First-principles data

DFT (r2SCAN) gives epsilon-Cu3Sn (Pmmn) a reflectivity at 450 nm of 61 %, a reflectivity at 550 nm of 56 %, a reflectivity at 633 nm of 48 % and a reflectivity at 650 nm of 46 %. DFT (r2SCAN) predicts that Y3In4 (R-3) has a reflectivity at 450 nm of 55 %, a reflectivity at 550 nm of 57 %, a reflectivity at 633 nm of 58 % and a reflectivity at 650 nm of 58 %.